[PBEsol ΔSCF on r²SCAN geometries] α-quartz SiO2 (P3221), Mg on Si's site next to interstitial H, charge -1, atom: Mg with 4 O at 1.84 to 2.07 Å, part of the defect (remark: such values missed their lab check, which had only other elements; the frozen core may make Mg's shifts 10 to 20% too large): Mg 2p core-level shift with respect to Mg_Si in the -2 charge state = 1.77 eV
[PBEsol ΔSCF on r²SCAN geometries] anatase TiO2 (I4_1/amd, tetragonal), defect pair of a vacant oxygen site and a substitutional magnesium impurity at the titanium site, charge 0, atom: Mg with 5 O at 1.96 to 2.01 Å, part of the defect (remark: such values missed their lab check, which had only other elements; the frozen core may make Mg's shifts 10 to 20% too large): Mg 2p core-level shift with respect to Mg_Ti in the -2 charge state = 0.43 eV
[HSE06 ΔSCF on r²SCAN geometries] MgO, substitutional hafnium impurity at the magnesium site, charge +2, atom: Mg with 6 O at 2.04 to 2.17 Å, 3.1 Å from the defect (remark: such values missed their lab check, which had only other elements; the frozen core may make Mg's shifts 10 to 20% too large): ΔE_B(Mg 2p) relative to the perfect crystal = 0.90 eV
[PBEsol ΔSCF on r²SCAN geometries] ZrHfO4 (Pc, monoclinic), defect pair of a substitutional magnesium impurity at the hafnium site and a substitutional fluorine impurity at the oxygen site, polar orthorhombic phase, Hf and Zr in alternate (001) planes, charge -1, on the O site with 2 Hf at 2.04 to 2.13 Å and 1 Zr at 2.17 Å, atom: Mg with 1 F at 2.09 Å and 6 O at 2.10 to 2.50 Å, part of the defect (remark: such values missed their lab check, which had only other elements; the frozen core may make Mg's shifts 10 to 20% too large): Mg 2p core-level shift with respect to Mg_Hf in the -2 charge state = 0.36 eV
[HSE06 ΔSCF on r²SCAN geometries] ZnGaInO4 (P2/m, monoclinic), defect pair of a hydrogen interstitial defect and a substitutional magnesium impurity at the zinc site, Ga and Zn ordered in rows, charge +1, atom: Mg with 5 O at 1.94 to 2.16 Å, part of the defect (remark: such values missed their lab check, which had only other elements; the frozen core may make Mg's shifts 10 to 20% too large): Mg 2p core-level shift with respect to Mg_Zn in the 0 charge state = 0.67 eV